DFT results

BEEF-vdW on rescaled rev-vdW-DF2 geometries predicts that one C atom filling a single Ti vacancy 5.1 Å beneath the Si/Ti-terminated (0001) facet of Ti₅Si₃ (optimized geometry has C off its nominal site) (remark: the same calculation in rev-vdW-DF2 missed its lab check on pure metals) has an E_sub (C from CH₄(g) − 2 H₂(g), Ti to Ti(s)) of 3.57 eV.
rev-vdW-DF2 predicts that Mo in place of one Rh atom in the top plane of the Rh(110) surface (remark: this method missed its lab check on pure metals) has a ΔE_sub (Mo from Mo(s), Rh to Rh(s)) of -0.55 eV and a seg. energy (ref. like site at depth 5.2 Å, negative favors this site) of 0.47 eV.
r2SCAN+rVV10 on rescaled rev-vdW-DF2 geometries gives Sn_Si in δ-Ni₂Si(100) (Ni termination, depth 0.6 Å) (c > a > b cell setting, Sn does not stay on the site when relaxed) (remark: the same calculation in rev-vdW-DF2 missed its lab check on pure metals; the clean slab may be magnetic) a substitution energy referenced to solid α-Sn and solid Si of 0.46 eV.
r2SCAN+rVV10 on rescaled rev-vdW-DF2 geometries predicts that one Sn-for-Si substitution 0.5 Å deep in tetragonal WSi₂(112) with Si termination (remark: the same calculation in rev-vdW-DF2 missed its lab check on pure metals) has a substitution energy referenced to solid α-Sn and solid Si of 0.23 eV and a seg. energy (ref. like site at depth 4.4 Å, negative favors this site) of -1.88 eV.